DFT results

compound  symmetry  system  functional  remark  result
Mn3Nb2Ti  P4/mmm  -  LDA  doubtful  maximum site-projected spin moment 0.000 μ_B
Pt2VS3Se3  Cm  nanosheet, 2 layers  HSE06+D3(BJ)  doubtful: this k-mesh is coarse for a metal  ionization potential 5.53 eV
A15 Ta3Au  Pm-3n  Nb substituting for Au, 1 in 8  HSE06  -  mean density of states in a window of roughly ±0.4 eV centred on E_F 0.829 states/eV per atom
P2WO8  P-1  -  HSE06  -  computed width of the largest electronic gap close to E_F 3.619 eV; computed highest occupied to lowest unoccupied eigenvalue gap 3.619 eV
Fe2YGeP  I4mm  (100) slab, 7.7 Å film  HSE06  -  computed electronic band gap 0.00 eV
Cu3Ag2  P4/mmm  -  MEAM (force field)  -  Voigt–Reuss–Hill shear modulus 49.95 GPa; E_VRH 133.0 GPa; elastic stiffness constant C11 212.6 GPa; elastic stiffness constant C12 82.97 GPa; elastic stiffness constant C13 111.6 GPa; elastic stiffness constant C33 149.8 GPa
GaAuTe2  Ibam  nanosheet, 2 layers  r²SCAN+D3(BJ)  -  ionization potential 5.30 eV
Ga2In3P5  C2  (100) slab, 4.5 Å film  PBEsol  doubtful  electron work function 4.35 eV
Zn6Sr5  C2/m  Li atom occupying a Zn lattice site (site 3 of 3), 1 in 18  MACE-MPA-0 (machine-learned potential)  -  ΔE_sub 0.45 eV
V2Y2O7  C2/m  (110) slab, 16.0 Å film  optPBE-vdW  -  E_vac − E_CBM 3.15 eV
Ti3V2C5  C2/m  (010) surface, 8.4 Å film  r²SCAN+rVV10  -  surface energy σ 1.81 J m-2
L12 Rh3Ti  -  Mg atom occupying a Rh lattice site, 1 in 24  r2SCAN  -  ΔE_sub 0.50 eV